DFT results

monoclinic CsTlF2 (space group C2/m) was studied in HSE06, where its calculated band gap E_g equals 4.8 eV. Within r²SCAN, monoclinic Ca3Cu3Zn8 (space group C2/m) is found to have a lattice parameter a of 13.24 Å, a cell length b of 9.117 Å and a cell parameter along the c axis of 4.273 Å.